Simulation summary

Nb₃Fe₅B₂ in P4/mbm, no. 127
functional: r2SCAN
nearest-neighbour bond length d(Fe–B): 2.10 Å
nearest-neighbour bond length d(Nb–Fe): 2.53 Å
nearest-neighbour bond length d(Nb–B): 2.54 Å

Y₂BiPuO₈ in Cmmm, no. 65
functional: r²SCAN+U
magnitude of ms(Pu) with SOC: 2.57 μ_B

Rb₂K₂HgAs₂ in R-3m, no. 166
functional: HSE06
computed min. direct gap: 1.48 eV
bandgap calculated with spin–orbit coupling (SOC): 1.33 eV
computed spin-orbit-corrected direct band-gap energy: 1.41 eV

HfNbSb in Pmmn
functional: r2SCAN
ε1 at 633 nm: 7.8
imaginary dielectric function ε2(633 nm): 22

LiAgP2 in Cc
functional: r²SCAN + SOC
band gap Eg including spin-orbit coupling (r2SCAN): 0.26 eV

MgCoBr₄ in C2/m, no. 12
functional: r²SCAN+U+rVV10 shifted to the HSE06 gap
static refractive index n(0): 1.92
optical dielectric constant: 3.67
refractive index n (λ = 589 nm): 1.96
optical anisotropy Δn in the long-wavelength limit: 0.045
birefringence value (Δn) at λ = 589 nm: 0.050
Abbe number: 29

Sc₂Rh₆C in Fm-3m, no. 225
functional: r2SCAN
absorption cross section per particle volume (C_abs/V) for a small sphere immersed in water, 400 to 700 nm: 12 μm²/μm³
absorption cross section per particle volume (C_abs/V) for a small sphere immersed in water, 700 to 1350 nm: 6.0 μm²/μm³

Ba₅Al₅P in P-6m2, no. 187
functional: r2SCAN
shear elastic modulus: 19.8 GPa
Young's modulus: 49.6 GPa
Poisson ratio: 0.25
mass density: 4.20 g/cm^3
bulk modulus (K): 33.0 GPa
universal elastic anisotropy (AU): 0.22

TaSbSe₄ in C2/m, no. 12
functional: HSE06
bandgap calculated with spin–orbit coupling (SOC): 0.00 eV

K₂NaBiBr₆ in P2₁/c, no. 14
functional: r²SCAN+rVV10
K 3p electron count per atom (filled states): 6.0
centroid of the occupied K 3p PDOS (E_VBM = 0): -11.84 eV
Bi 6s electron count per atom (filled states): 2.0
centroid of the occupied Bi 6s PDOS (E_VBM = 0): -9.07 eV
Bi 6p electron count per atom (filled states): 2.0
Br 4p electron count per atom (filled states): 5.6

CaLaZn₁₀ in Pmmm, no. 47
functional: r2SCAN
EFG tensor eigenvalue Vzz for Ca: 1.00 ×10²¹ V/m²
calcium electric field gradient (EFG) asymmetry parameter: 0.09
size of the Ca NMR quadrupolar coupling CQ: 0.983 MHz
highest pure quadrupole resonance frequency of calcium: 0.211 MHz
EFG tensor eigenvalue Vzz for La: -1.06 ×10²¹ V/m²
lanthanum electric field gradient (EFG) asymmetry parameter: 0.84

GeTe in Pnma, no. 62
functional: r²SCAN+rVV10 shifted to the HSE06 gap
computed absorption onset energy minus bandgap: 0.65 eV
direct absorption onset at α = 10 μm⁻¹: 1.62 eV
direct-transition absorption coefficient α(589 nm): 31 per μm
ideal solar cell efficiency for a 0.5 μm thick absorber with direct absorption only: 10.5 %

LaCuAl₄ in Cmcm, no. 63
functional: r2SCAN
EFG tensor eigenvalue Vzz for La: 7.15 ×10²¹ V/m²
lanthanum electric field gradient (EFG) asymmetry parameter: 0.67
size of the La NMR quadrupolar coupling CQ: 35.6 MHz
highest pure quadrupole resonance frequency of lanthanum: 7.27 MHz
EFG tensor eigenvalue Vzz for Cu: 0.91 ×10²¹ V/m²
copper electric field gradient (EFG) asymmetry parameter: 0.45

C₁₃H₁₀BrNO in P-1, no. 2
functional: r²SCAN+rVV10
Pugh's ductility index (B/G): 1.79
speed of sound (longitudinal): 3.64 km/s
transverse sound velocity: 2.06 km/s
average sound speed v_avg: 2.29 km/s
TD: 316 K
glass limit of κ_lat: 0.93 W/(m·K)

LaPuPd₂As₂O₂ in P4mm, no. 99
functional: r2SCAN
formation energy from the elements: -1.9 eV atom⁻¹

SrCeCuSeS₂ in Cmcm, no. 63
functional: r2SCAN
electron DOS effective mass: 1.1 m₀
effective density of states for electrons at T = 300 K: 2.9e+19 cm^-3
energy separation to the next conduction band of the same spin: 0.18 eV
mh* (DOS): 34 m₀
300 K effective density of valence-band states NV: 4.9e+21 cm^-3
energy separation to the next valence band of the same spin: 0.00 eV